At the r2SCAN level, TlZrN2 [P6_3/mmc] (element: Zr) shows an average screening-induced shift of the zirconium 3d5/2 level of 0.91 eV.